## Sc$_2$S$_2$Se (space group Immm), (1 0 0) surface, 14.9 Å film
MACE-MPA-0 (machine-learned potential) results
surface formation energy: 0.93 J/m2

## MnP-type RhAs, (1 0 0) surface, 5.6 Å film
DFT-PBEsol results
surface formation energy: 1.79 J/m2